Simulation summary

[DFT (LDA)] BaCaZn2Ge2 in P-3m1, No. 164: density of electronic states g(E) within roughly 0.4 eV on either side of the Fermi level = 0.259 states/eV per atom
[DFT-r2SCAN] LaInAl in P31m, No. 157, neutral Va(In), 27-atom cell: mean outward displacement of first-shell atoms from the defect site = 0.089 angstrom, maximum atomic displacement in the host lattice = 0.147 angstrom
[DFT-PBEsol] Hf3ZrC2Sn2 in P3m1, No. 156, neutral Zr(Hf) (site 2 of 3), 32-atom cell: density of electronic states g(E) within roughly 0.4 eV on either side of the Fermi level = 0.359 states/eV per atom
[HSE06+D3(BJ)] 2H-NbS2, vanadium-on-Nb substitution, 1 in 8: near-EF spin polarization = -42.68 %, largest on-site spin moment = 1.673 Bohr magnetons
[DFT-r2SCAN] CaAuAl in P-62m, (10-10) surface, 12.3 Å film: average nearest-neighbor distance = 2.783 angstrom, separation of the film's two opposite outermost atomic planes = 11.35 angstrom, shortest interatomic distance = 2.668 angstrom
[HSEsol] MgHgZn2S4 in R3m, No. 160: calculated lowest direct bandgap = 1.889 eV, hole conductivity effective mass (directional harmonic mean) = 0.523 m_0
[mBEEF] YTlGeBr6 in P312, No. 149: calculated band gap = 3.72 eV
[GAM] Sc2RuAgC in P4/mmm, Au substituting for Ru, 1 in 6: density of electronic states g(E) within roughly 0.4 eV on either side of the Fermi level = 0.525 states/eV per atom